First-principles data

r2SCAN meta-GGA gives SnSiC [Imm2] (remark: without LO-TO splitting) a highest phonon wavenumber at q = 0 (without LO–TO splitting) of 614 cm⁻¹.
r2SCAN+D3(BJ) gives K4ZnBiSb [R3m] (remark: doubtful) a harmonic average of the effective mass of holes over crystal directions of 1.594 m₀.
r2SCAN+rVV10 predicts that Au3VSe4 [P-43m] (-0.75% biaxial strain in the (110) plane) has an E_strain of 0.503 meV per atom and a mean in-plane stress (negative in compression) of -0.413 GPa.
GAM predicts that InGa3AlSb5 [R3m] (-1% biaxial strain in the (0001) plane) has an E_strain of 2.071 meV per atom and a mean in-plane stress (negative in compression) of -0.920 GPa.